r2SCAN on r2SCAN+rVV10 geometries gives a surface O atom (bonded to H and Si; accepting an H bond from O, donating an H bond to O; 3.8 Å below the surface's top heavy atom) of amorphous SiO2 with 2.1 OSiMe3 and 2.1 OH per nm² (remark: one small patch, and a learned potential made the glass; the surface is metastable, as it has a lower form) a net Bader charge of the oxygen atom in the ground state of -1.45 e and a q_Bader(O) with the core hole (hole charge included) of -0.86 e.